- amorphous InGaZnO_x (In/Ga/Zn molar ratio 1/4/1), O atom (bonded to 1 In and 2 Ga; 3.28 Å from the defect) at an O vacancy holding one H (charge -1; as H on metal; the missing O was bonded to 3 Ga; nearest metals Ga at 1.6 Å, Ga at 1.7 Å, Ga at 2.1 Å, Ga at 3.4 Å and Ga at 3.5 Å): r2SCAN (remark: not checked against measurements; a learned potential made the glass; metals trap two of the electrons, and in HSE06 such forms are almost never as stable as charge +1; without the cell's charged background, about 0.2 eV higher per unit of positive charge; with the core hole its sign may differ) initial-state O 1s binding energy relative to the average for oxygen in the defect-free film -0.60 eV, defect-induced initial-state shift in the O 1s binding energy of the same atom -0.25 eV
- amorphous Ga-Zn-O with Ga:Zn = 2:1, O atom (bonded to 2 Ga and 1 Zn; 3.17 Å from the defect) at interstitial H (charge -1; as a hydroxyl; nearest metals Zn at 2.3 Å, Ga at 2.5 Å, Ga at 3.1 Å, Zn at 3.4 Å and Ga at 3.4 Å): r2SCAN (remark: not checked against measurements; a learned potential made the glass; metals trap two of the electrons; without the cell's charged background, about 0.2 eV higher per unit of positive charge; with the core hole its sign may differ) initial-state O 1s binding energy relative to the average for oxygen in the defect-free film -0.32 eV, defect-induced initial-state shift in the O 1s binding energy of the same atom -0.07 eV
- amorphous Ga-Zn-O with Ga:Zn = 1:1, O atom (bonded to 2 Ga and 2 Zn; 3.29 Å from the defect) at interstitial H (charge -1; as a hydroxyl; nearest metals Zn at 2.2 Å, Zn at 2.5 Å, Ga at 2.7 Å, Ga at 2.8 Å and Ga at 3.0 Å): r2SCAN (remark: not checked against measurements; a learned potential made the glass; metals trap two of the electrons; without the cell's charged background, about 0.2 eV higher per unit of positive charge; with the core hole its sign may differ) initial-state O 1s binding energy relative to the average for oxygen in the defect-free film 0.14 eV, defect-induced initial-state shift in the O 1s binding energy of the same atom 0.06 eV
- amorphous In-Ga-O with In:Ga = 1:5, O atom (bonded to 3 Ga; 3.66 Å from the defect) at interstitial H (charge -1; as a hydroxyl; nearest metals Ga at 2.4 Å, Ga at 2.5 Å, In at 2.6 Å, Ga at 3.0 Å and Ga at 3.1 Å): r2SCAN (remark: not checked against measurements; a learned potential made the glass; metals trap two of the electrons, and in HSE06 such forms are almost never as stable as charge +1; without the cell's charged background, about 0.2 eV higher per unit of positive charge; with the core hole its sign may differ) initial-state O 1s binding energy relative to the average for oxygen in the defect-free film 0.80 eV, defect-induced initial-state shift in the O 1s binding energy of the same atom -0.02 eV
- amorphous In-Ga-O with In:Ga = 1:1, O atom (bonded to 3 Ga; 2.95 Å from the defect) at interstitial H (charge -1; as a hydroxyl; nearest metals In at 2.4 Å, Ga at 2.6 Å, In at 2.8 Å, Ga at 3.1 Å and Ga at 3.3 Å): r2SCAN (remark: not checked against measurements; a learned potential made the glass; metals trap two of the electrons, and in HSE06 such forms are almost never as stable as charge +1; without the cell's charged background, about 0.2 eV higher per unit of positive charge; with the core hole its sign may differ) initial-state O 1s binding energy relative to the average for oxygen in the defect-free film -0.36 eV, defect-induced initial-state shift in the O 1s binding energy of the same atom -0.18 eV
- amorphous Ga2O3, O atom (bonded to 3 Ga; 3.87 Å from the defect) at interstitial H (charge +1; as a hydroxyl; nearest metals Ga at 2.4 Å, Ga at 2.7 Å, Ga at 3.1 Å, Ga at 3.3 Å and Ga at 3.3 Å): r2SCAN (remark: not checked against measurements; a learned potential made the glass; without the cell's charged background, about 0.2 eV higher per unit of positive charge; with the core hole its sign may differ) initial-state O 1s binding energy relative to the average for oxygen in the defect-free film 0.92 eV, defect-induced initial-state shift in the O 1s binding energy of the same atom 0.24 eV
- amorphous Ga-Zn oxide (Ga:Zn = 1:2), O atom (bonded to 2 Ga and 1 Zn; 1.87 Å from the defect) at interstitial H (charge -1; as a hydroxyl; nearest metals Ga at 2.3 Å, Zn at 2.4 Å, Ga at 2.6 Å, Ga at 2.7 Å and Zn at 2.8 Å): r2SCAN (remark: not checked against measurements; a learned potential made the glass; it may ionize in a larger cell; metals trap two of the electrons, and in HSE06 such forms are almost never as stable as charge +1; without the cell's charged background, about 0.2 eV higher per unit of positive charge; with the core hole its sign may differ) initial-state O 1s binding energy relative to the average for oxygen in the defect-free film 0.68 eV, defect-induced initial-state shift in the O 1s binding energy of the same atom 0.15 eV
- amorphous In2O3, O atom (bonded to 4 In; 3.01 Å from the defect) at an O vacancy (charge +2; the missing O was bonded to 4 In; nearest metals In at 2.4 Å, In at 2.4 Å, In at 2.4 Å, In at 2.5 Å and In at 3.1 Å): r2SCAN (remark: not checked against measurements; a learned potential made the glass; without the cell's charged background, about 0.2 eV higher per unit of positive charge; with the core hole its sign may differ) initial-state O 1s binding energy relative to the average for oxygen in the defect-free film 0.11 eV, defect-induced initial-state shift in the O 1s binding energy of the same atom -0.03 eV
- amorphous InGaZnO_x (In/Ga/Zn molar ratio 3/2/1), O atom (bonded to 4 In; 3.61 Å from the defect) at interstitial H (charge -1; as a hydroxyl; nearest metals Ga at 2.4 Å, Ga at 2.5 Å, Zn at 2.5 Å, In at 2.7 Å and In at 2.7 Å): r2SCAN (remark: not checked against measurements; a learned potential made the glass; it may ionize in a larger cell; metals trap two of the electrons, and in HSE06 such forms are almost never as stable as charge +1; without the cell's charged background, about 0.2 eV higher per unit of positive charge; with the core hole its sign may differ) initial-state O 1s binding energy relative to the average for oxygen in the defect-free film -0.33 eV, defect-induced initial-state shift in the O 1s binding energy of the same atom -0.15 eV
- amorphous In-Zn-O with In:Zn = 1:2, O atom (neighbours Zn at 1.89 Å (which has 5 O), Zn at 1.98 Å (2 O), Zn at 2.01 Å (5 O), In at 2.16 Å (6 O); 3.8 Å from the defect) at an O vacancy holding one H (charge -1; as H on metal; the missing O was bonded to 5 Zn; nearest metals Zn at 1.8 Å, Zn at 1.9 Å, Zn at 2.1 Å, Zn at 2.2 Å and Zn at 2.3 Å): r2SCAN (remark: not checked against measurements; a learned potential made the glass; it may ionize in a larger cell; metals trap two of the electrons, and in HSE06 such forms are almost never as stable as charge +1; without the cell's charged background, about 0.2 eV higher per unit of positive charge; with the core hole its sign may differ) initial-state O 1s binding energy relative to the average for oxygen in the defect-free film -0.34 eV, defect-induced initial-state shift in the O 1s binding energy of the same atom -0.26 eV
- amorphous Ga-Zn-O with Ga:Zn = 5:1, O atom (bonded to 2 Ga and 1 Zn; 3.29 Å from the defect) at an O vacancy with one H 2.4 Å away (charge -1; as H on metal; the missing O was bonded to 2 Ga and 1 Zn; the metals nearest to the vacant site are Ga at 1.5 Å, Zn at 1.7 Å, Ga at 2.1 Å, Ga at 2.6 Å and Ga at 2.9 Å): r2SCAN (remark: not checked against measurements; a learned potential made the glass; metals trap two of the electrons; without the cell's charged background, about 0.2 eV higher per unit of positive charge; with the core hole its sign may differ) initial-state O 1s binding energy relative to the average for oxygen in the defect-free film -0.18 eV, defect-induced initial-state shift in the O 1s binding energy of the same atom -0.02 eV
- amorphous InGaZnO_x (In/Ga/Zn molar ratio 1/3/6), O atom (bonded to 2 Ga and 1 Zn; 3.65 Å from the defect) at interstitial H (charge -1; as a hydroxyl; nearest metals Ga at 2.5 Å, Zn at 2.7 Å, Ga at 2.8 Å, Zn at 2.9 Å and In at 2.9 Å): r2SCAN (remark: not checked against measurements; a learned potential made the glass; metals trap two of the electrons, and in HSE06 such forms are almost never as stable as charge +1; includes a lasting rearrangement of the glass; without the cell's charged background, about 0.2 eV higher per unit of positive charge; with the core hole its sign may differ) initial-state O 1s binding energy relative to the average for oxygen in the defect-free film -0.09 eV, defect-induced initial-state shift in the O 1s binding energy of the same atom 0.08 eV
- amorphous In-Ga-O with In:Ga = 2:1, O atom (bonded to 3 In; 2.75 Å from the defect) at an O vacancy holding two H (charge 0; as two H on metals; the missing O was bonded to 2 In and 1 Ga; nearest metals Ga at 1.9 Å, In at 2.0 Å, In at 2.1 Å, In at 3.4 Å and In at 3.8 Å): r2SCAN (remark: not checked against measurements; a learned potential made the glass; the structure isn't a minimum in HSE06; includes a lasting rearrangement of the glass; with the core hole its sign may differ) initial-state O 1s binding energy relative to the average for oxygen in the defect-free film -0.21 eV, defect-induced initial-state shift in the O 1s binding energy of the same atom 0.03 eV
- amorphous InGaZnO_x (In/Ga/Zn molar ratio 2/3/1), O atom (bonded to 1 In and 2 Ga; 3.14 Å from the defect) at an O vacancy (charge +2; the missing O was bonded to 1 In, 2 Ga and 1 Zn; nearest metals In at 2.0 Å, Ga at 2.0 Å, Zn at 2.2 Å, Ga at 2.4 Å and Ga at 3.4 Å): r2SCAN (remark: not checked against measurements; a learned potential made the glass; includes a lasting rearrangement of the glass; without the cell's charged background, about 0.2 eV higher per unit of positive charge; with the core hole its sign may differ) initial-state O 1s binding energy relative to the average for oxygen in the defect-free film 0.27 eV, defect-induced initial-state shift in the O 1s binding energy of the same atom 0.65 eV
- amorphous InGaZnO4, O atom (bonded to 2 Ga and 1 Zn; 3.21 Å from the defect) at an O vacancy with one H 2.1 Å away (charge -1; as H on metal; the missing O was bonded to 1 Ga and 2 Zn; the metals nearest to the vacant site are Zn at 1.4 Å, Ga at 1.6 Å, Zn at 2.8 Å, Zn at 3.4 Å and Zn at 3.6 Å): r2SCAN (remark: not checked against measurements; a learned potential made the glass; metals trap two of the electrons, and in HSE06 such forms are almost never as stable as charge +1; without the cell's charged background, about 0.2 eV higher per unit of positive charge; with the core hole its sign may differ) initial-state O 1s binding energy relative to the average for oxygen in the defect-free film -0.26 eV, defect-induced initial-state shift in the O 1s binding energy of the same atom -0.63 eV
- amorphous In-Zn-O with In:Zn = 2:1, O atom (bonded to 2 In and 2 Zn; 3.71 Å from the defect) at an O vacancy holding one H (charge +1; as H on metal; the missing O was bonded to 3 In and 1 Zn; nearest metals In at 2.1 Å, In at 2.2 Å, In at 2.5 Å, Zn at 2.7 Å and In at 3.6 Å): r2SCAN (remark: not checked against measurements; a learned potential made the glass; includes a lasting rearrangement of the glass; without the cell's charged background, about 0.2 eV higher per unit of positive charge; with the core hole its sign may differ) initial-state O 1s binding energy relative to the average for oxygen in the defect-free film -0.42 eV, defect-induced initial-state shift in the O 1s binding energy of the same atom -0.05 eV
- amorphous In-Ga-Zn oxide (In:Ga:Zn = 5:1:6), O atom (bonded to 1 In, 1 Ga and 1 Zn; 2.90 Å from the defect) at an O vacancy holding one H (charge -1; as H on metal; the missing O was bonded to 2 In and 1 Ga; nearest metals Ga at 1.6 Å, In at 1.7 Å, In at 2.4 Å, Zn at 3.3 Å and Zn at 3.7 Å): r2SCAN (remark: not checked against measurements; a learned potential made the glass; it may ionize in a larger cell; metals trap two of the electrons, and in HSE06 such forms are almost never as stable as charge +1; without the cell's charged background, about 0.2 eV higher per unit of positive charge; with the core hole its sign may differ) initial-state O 1s binding energy relative to the average for oxygen in the defect-free film -0.14 eV, defect-induced initial-state shift in the O 1s binding energy of the same atom 0.10 eV
- amorphous In-Ga oxide (In:Ga = 1:2), O atom (bonded to 2 In and 2 Ga; 3.76 Å from the defect) at interstitial H (charge +1; as a hydroxyl; nearest metals Ga at 2.3 Å, Ga at 2.4 Å, In at 2.8 Å, Ga at 3.0 Å and Ga at 3.0 Å): r2SCAN (remark: not checked against measurements; a learned potential made the glass; without the cell's charged background, about 0.2 eV higher per unit of positive charge; with the core hole its sign may differ) initial-state O 1s binding energy relative to the average for oxygen in the defect-free film -0.08 eV, defect-induced initial-state shift in the O 1s binding energy of the same atom 0.19 eV
- amorphous InGaZnO_x (In/Ga/Zn molar ratio 1/1/2), O atom (bonded to 1 In, 1 Ga and 2 Zn; 3.30 Å from the defect) at an O vacancy holding one H (charge +1; as H on metal; the missing O was bonded to 1 Ga and 3 Zn; nearest metals Zn at 1.8 Å, Zn at 1.8 Å, Zn at 2.2 Å, Ga at 2.7 Å and Zn at 3.3 Å): r2SCAN (remark: not checked against measurements; a learned potential made the glass; without the cell's charged background, about 0.2 eV higher per unit of positive charge; with the core hole its sign may differ) initial-state O 1s binding energy relative to the average for oxygen in the defect-free film 0.74 eV, defect-induced initial-state shift in the O 1s binding energy of the same atom 0.26 eV
- amorphous In-Zn-O with In:Zn = 5:1, O atom (bonded to 3 In and 1 Zn; 3.74 Å from the defect) at interstitial H (charge -1; as H on metal; nearest metals In at 1.9 Å, In at 1.9 Å, In at 3.1 Å, In at 3.3 Å and Zn at 3.4 Å): r2SCAN (remark: not checked against measurements; a learned potential made the glass; usually not the lowest form at this charge; without the cell's charged background, about 0.2 eV higher per unit of positive charge; with the core hole its sign may differ) initial-state O 1s binding energy relative to the average for oxygen in the defect-free film 0.08 eV, defect-induced initial-state shift in the O 1s binding energy of the same atom -0.07 eV
- amorphous In-Zn oxide (In:Zn = 1:3), O atom (bonded to 1 In and 3 Zn; 3.88 Å from the defect) at an O vacancy holding one H (charge +1; as H on metal; the missing O was bonded to 1 In and 3 Zn; nearest metals Zn at 1.7 Å, Zn at 2.2 Å, In at 2.2 Å, Zn at 2.5 Å and Zn at 3.2 Å): r2SCAN (remark: not checked against measurements; a learned potential made the glass; without the cell's charged background, about 0.2 eV higher per unit of positive charge; with the core hole its sign may differ) initial-state O 1s binding energy relative to the average for oxygen in the defect-free film -0.08 eV, defect-induced initial-state shift in the O 1s binding energy of the same atom 0.07 eV
- amorphous InGaZnO_x (In/Ga/Zn molar ratio 1/3/2), O atom (bonded to 2 Ga and 1 Zn; 3.63 Å from the defect) at an O vacancy holding one H (charge -1; as H on metal; the missing O was bonded to 2 Ga and 1 Zn; nearest metals Ga at 1.5 Å, Ga at 1.6 Å, Zn at 2.0 Å, Ga at 3.5 Å and Zn at 3.5 Å): r2SCAN (remark: not checked against measurements; a learned potential made the glass; metals trap two of the electrons, and in HSE06 such forms are almost never as stable as charge +1; without the cell's charged background, about 0.2 eV higher per unit of positive charge; with the core hole its sign may differ) initial-state O 1s binding energy relative to the average for oxygen in the defect-free film -0.08 eV, defect-induced initial-state shift in the O 1s binding energy of the same atom -0.03 eV
- amorphous InGaZnO_x (In/Ga/Zn molar ratio 4/1/1), O atom (of a hydroxyl; neighbours In at 2.21 Å (which has 6 O), In at 2.25 Å (6 O), In at 2.30 Å (6 O); H at 1.018 Å; 1.02 Å from the defect) at interstitial H (charge +1; as a hydroxyl; nearest metals In at 2.5 Å, In at 2.6 Å, In at 2.6 Å, In at 2.7 Å and Ga at 2.8 Å): r2SCAN (remark: not checked against measurements; a learned potential made the glass; without the cell's charged background, about 0.2 eV higher per unit of positive charge; with the core hole its sign may differ) initial-state O 1s binding energy relative to the average for oxygen in the defect-free film 1.08 eV, defect-induced initial-state shift in the O 1s binding energy of the same atom 1.33 eV
- amorphous InGaZnO_x (In/Ga/Zn molar ratio 1/1/4), O atom (bonded to 2 In and 2 Zn; 3.07 Å from the defect) at an O vacancy holding two H (charge 0; as two H on metals; the missing O was bonded to 1 In, 1 Ga and 2 Zn; nearest metals Ga at 1.8 Å, Zn at 2.1 Å, In at 2.4 Å, Zn at 2.6 Å and Ga at 3.3 Å): r2SCAN (remark: not checked against measurements; a learned potential made the glass; with the core hole its sign may differ) initial-state O 1s binding energy relative to the average for oxygen in the defect-free film 0.04 eV, defect-induced initial-state shift in the O 1s binding energy of the same atom 0.04 eV
- amorphous In-Ga-Zn oxide (In:Ga:Zn = 2:1:3), O atom (bonded to 3 In and 1 Ga; 3.06 Å from the defect) at interstitial H (charge +1; as a hydroxyl; nearest metals Ga at 2.4 Å, Zn at 2.6 Å, Zn at 2.7 Å, In at 2.7 Å and Ga at 3.0 Å): r2SCAN (remark: not checked against measurements; a learned potential made the glass; without the cell's charged background, about 0.2 eV higher per unit of positive charge; with the core hole its sign may differ) initial-state O 1s binding energy relative to the average for oxygen in the defect-free film 0.03 eV, defect-induced initial-state shift in the O 1s binding energy of the same atom 0.16 eV
- amorphous In-Zn oxide (In:Zn = 1:5), O atom (bonded to 4 Zn; 2.79 Å from the defect) at interstitial H (charge -1; as H on metal; nearest metals In at 1.8 Å, Zn at 2.7 Å, In at 2.8 Å, Zn at 2.9 Å and Zn at 2.9 Å): r2SCAN (remark: not checked against measurements; a learned potential made the glass; usually not the lowest form at this charge; includes a lasting rearrangement of the glass; without the cell's charged background, about 0.2 eV higher per unit of positive charge; with the core hole its sign may differ) initial-state O 1s binding energy relative to the average for oxygen in the defect-free film 0.01 eV, defect-induced initial-state shift in the O 1s binding energy of the same atom 0.01 eV
- amorphous InGaZnO_x (In/Ga/Zn molar ratio 2/1/2), O atom (bonded to 1 In and 2 Ga; 3.69 Å from the defect) at interstitial H (charge +1; as a hydroxyl; nearest metals In at 2.6 Å, In at 2.7 Å, Ga at 2.7 Å, In at 2.8 Å and In at 3.0 Å): r2SCAN (remark: not checked against measurements; a learned potential made the glass; without the cell's charged background, about 0.2 eV higher per unit of positive charge; with the core hole its sign may differ) initial-state O 1s binding energy relative to the average for oxygen in the defect-free film 0.13 eV, defect-induced initial-state shift in the O 1s binding energy of the same atom -0.10 eV
- amorphous In-Ga-Zn oxide (In:Ga:Zn = 5:1:3), O atom (bonded to 3 In; 3.25 Å from the defect) at interstitial H (charge +1; as a hydroxyl; nearest metals In at 2.5 Å, Ga at 2.5 Å, Zn at 2.9 Å, In at 2.9 Å and In at 3.1 Å): r2SCAN (remark: not checked against measurements; a learned potential made the glass; includes a lasting rearrangement of the glass; without the cell's charged background, about 0.2 eV higher per unit of positive charge; with the core hole its sign may differ) initial-state O 1s binding energy relative to the average for oxygen in the defect-free film -0.43 eV, defect-induced initial-state shift in the O 1s binding energy of the same atom -0.03 eV
- amorphous In-Ga-Zn oxide (In:Ga:Zn = 1:2:1), O atom (bonded to 1 Ga and 3 Zn; 3.46 Å from the defect) at an O vacancy (charge 0; the missing O was bonded to 2 Ga and 2 Zn; nearest metals Ga at 1.3 Å, Zn at 1.8 Å, Zn at 2.0 Å, Ga at 2.4 Å and Ga at 3.2 Å): r2SCAN (remark: not checked against measurements; a learned potential made the glass; includes a lasting rearrangement of the glass; with the core hole its sign may differ) initial-state O 1s binding energy relative to the average for oxygen in the defect-free film 0.09 eV, defect-induced initial-state shift in the O 1s binding energy of the same atom -0.11 eV